According to r2SCAN+rVV10 on rev-vdW-DF2 geometries, an ordered monolayer of the alcohol C4H10O (R-OH → RO* + H*, R = butyl, H* on a surface anion) on bare monoclinic HfO2(-111) (remark: not checked against measurements; a small difference, which magnifies errors; at one density or more, protons moved, so the layer isn't quite the equation's product) has a grafting energy per additional molecule between grafting densities of 2.29 and 4.58 nm⁻² (negative = favourable) of -1.6 eV.

At the rev-vdW-DF2 level, an ordered monolayer of the thiol C12H26S (R-SH → RS* + H*, R = dodecyl, H* on a surface anion) on clean (101) facet of anatase-phase TiO2 (remark: not checked against measurements; a small difference, which magnifies errors; at one density or more, protons moved, so the layer isn't quite the equation's product) shows a grafting energy per additional molecule between grafting densities of 2.58 and 3.45 nm⁻² (negative = favourable) of -1.5 eV and a grafting energy per additional molecule between grafting densities of 3.45 and 5.17 nm⁻² (negative = favourable) of -1.6 eV.